First-principles data

formula  symmetry  method  volume [Å3/atom]
D011 NiAl<sub>3</sub>  -  PBEsol  14.4
KScNb<sub>2</sub>O<sub>6</sub>  No. 123  SevenNet-0 (machine-learned potential)  13.1
Sn<sub>3</sub>GeTe<sub>4</sub>  No. 221  PET-MAD-S 1.6 (machine-learned potential)  31.2
Cu<sub>2</sub>Al<sub>3</sub>  No. 139  EAM (force field)  13.1
NaMo<sub>3</sub>S<sub>3</sub>  No. 176  SevenNet-0+D3(BJ) (machine-learned potential)  17.6
SnSiO<sub>4</sub>  No. 4  PBE  15.0
Ca<sub>6</sub>SiGeO<sub>2</sub>  No. 44  PBEsol  20.4
Cs<sub>4</sub>IBr<sub>3</sub>  No. 229  AM05  42.3